First-principles data

amorphous SiO$_2$ with 4.1 OH/nm², H2O adsorbed on a full inhibitor layer of HCOOH (bound by HCOOH + OH* → CHO2* + H2O; 4.1 per nm²), supercell area of 1.45 nm²; transition-state theory on r2SCAN+rVV10 (remark: this method missed its lab check on layers' densities and losses; one patch of a glass that a learned potential made; the reference surface relaxed to a lower form; the slab has a lower form); Arrhenius desorption activation energy of the intact molecule at 250 °C 0.44 eV; log10 of the attempt frequency for molecular desorption in s⁻¹ at 250 °C 14.9; lg(k$_{des}$/s⁻¹), molecular desorption, T = 150 °C 9.7; lg(k$_{des}$/s⁻¹), molecular desorption, T = 250 °C 10.7; lg(k$_{des}$/s⁻¹), molecular desorption, T = 350 °C 11.4; lg(k$_{des}$/s⁻¹), molecular desorption, T = 450 °C 11.8
a-Si$_3$N$_4$ with 4.3 NH$_2$/nm² and 4.3 NH/nm², bis(cyclopentadienyl)ruthenium adsorbed on a full inhibitor layer of acetic acid (bound by AcOH + NH2* → C2H3O2* + NH3; 4.3 per nm²), less one molecule per cell,, supercell area of 1.16 nm²; transition-state theory on ωB97M-V//r2SCAN+rVV10 (remark: not checked against measurements; one patch of a glass that a learned potential made; the slab has a lower form; with estimated vibrations); Arrhenius desorption activation energy of the intact molecule at 250 °C 0.87 eV; lg(k$_{des}$/s⁻¹), molecular desorption, T = 150 °C 5.9; lg(k$_{des}$/s⁻¹), molecular desorption, T = 250 °C 7.9; lg(k$_{des}$/s⁻¹), molecular desorption, T = 350 °C 9.2
bare W(110), bis(ethylbenzene)molybdenum adsorbed on a full inhibitor layer of ethanol (bound by EtOH → C2H5O* + ½ H2; 6.7 per nm²), 1.48 nm² cell; transition-state theory on r2SCAN+rVV10 (remark: not checked against measurements; with estimated vibrations); Arrhenius desorption activation energy of the intact molecule at 250 °C 0.61 eV; log10 of the attempt frequency for molecular desorption in s⁻¹ at 250 °C 18.4; lg(k$_{des}$/s⁻¹), molecular desorption, T = 150 °C 11.1; lg(k$_{des}$/s⁻¹), molecular desorption, T = 250 °C 12.5
amorphous TiO$_2$ with 4.1 OH/nm², bis(ethylcyclopentadienyl)ruthenium adsorbed on a full inhibitor layer of (dimethylamino)trimethylsilane (bound by SiMe3(NMe2) + H* → SiC3H9* + C2H7N; 3.4 per nm²), supercell area of 1.46 nm²; transition-state theory on ωB97M-V//r2SCAN+rVV10 (remark: not checked against measurements; one patch of a glass that a learned potential made; with estimated vibrations); Arrhenius desorption activation energy of the intact molecule at 250 °C 0.75 eV; lg(k$_{des}$/s⁻¹), molecular desorption, T = 150 °C 9.3; lg(k$_{des}$/s⁻¹), molecular desorption, T = 250 °C 11.0; lg(k$_{des}$/s⁻¹), molecular desorption, T = 350 °C 12.2
amorphous HfO$_2$ with 6.7 OH/nm², HfI4 adsorbed on a full inhibitor layer of butylphosphonic acid (bound by BuPO3H2 + OH* → PC4H10O3* + H2O; 3.3 per nm²), supercell area of 1.19 nm²; transition-state theory on r2SCAN+rVV10 (remark: not checked against measurements; one patch of a glass that a learned potential made; with estimated vibrations); Arrhenius desorption activation energy of the intact molecule at 250 °C 0.50 eV; log10 of the attempt frequency for molecular desorption in s⁻¹ at 250 °C 17.8; lg(k$_{des}$/s⁻¹), molecular desorption, T = 150 °C 11.8; lg(k$_{des}$/s⁻¹), molecular desorption, T = 250 °C 13.0
amorphous Al$_2$O$_3$ with 7.2 OH/nm², Mo(CO)6 adsorbed on a full inhibitor layer of (dimethylamino)dimethyl(octyl)silane (bound by SiMe2(nOct)(NMe2) + H* → SiC10H23* + C2H7N; 2.7 per nm²), less one molecule per cell,, supercell area of 1.11 nm²; transition-state theory on optB88-vdW//r2SCAN+rVV10 (remark: not checked against measurements; one patch of a glass that a learned potential made; the slab has a lower form; with estimated vibrations); Arrhenius desorption activation energy of the intact molecule at 250 °C 0.64 eV; lg(k$_{des}$/s⁻¹), molecular desorption, T = 150 °C 8.8; lg(k$_{des}$/s⁻¹), molecular desorption, T = 250 °C 10.3; lg(k$_{des}$/s⁻¹), molecular desorption, T = 350 °C 11.2
pristine Cu(111), Hf(NO3)4 adsorbed on a full inhibitor layer of butanethiol (bound by BuSH → C4H9S* + ½ H2; 6.1 per nm²), supercell area of 1.48 nm²; transition-state theory on rev-vdW-DF2//r2SCAN+rVV10 (remark: not checked against measurements; with estimated vibrations); Arrhenius desorption activation energy of the intact molecule at 250 °C 0.56 eV; lg(k$_{des}$/s⁻¹), molecular desorption, T = 150 °C 11.0; lg(k$_{des}$/s⁻¹), molecular desorption, T = 250 °C 12.3
bare Ru(0001), HfCl4 adsorbed on a full inhibitor layer of 2,2,6,6-tetramethyl-3,5-heptanedione (enol) (bound by Hthd → C11H19O2* + ½ H2; 1.9 per nm²), less one molecule per cell,, 1.57 nm² cell; transition-state theory on optB88-vdW//r2SCAN+rVV10 (remark: not checked against measurements; with estimated vibrations); Arrhenius desorption activation energy of the intact molecule at 250 °C 2.55 eV; lg(k$_{des}$/s⁻¹), molecular desorption, T = 150 °C -12.8; lg(k$_{des}$/s⁻¹), molecular desorption, T = 250 °C -7.0; lg(k$_{des}$/s⁻¹), molecular desorption, T = 350 °C -3.0
pristine Mo(110), MoOCl4 adsorbed on a full inhibitor layer of pyridine (bound by pyridine → C5H4N* + ½ H2; 4.6 per nm²), supercell area of 1.54 nm²; transition-state theory on r2SCAN+rVV10 (remark: not checked against measurements; each molecule is taken to wait as the bound ion; the adsorbed precursor is ionized, so this holds only at about one per cell; with estimated vibrations); Arrhenius desorption activation energy of the intact molecule at 400 °C 2.71 eV; log10 of the attempt frequency for molecular desorption in s⁻¹ at 400 °C 16.6; lg(k$_{des}$/s⁻¹), molecular desorption, T = 250 °C -9.5; lg(k$_{des}$/s⁻¹), molecular desorption, T = 400 °C -3.7; lg(k$_{des}$/s⁻¹), molecular desorption, T = 550 °C 0.0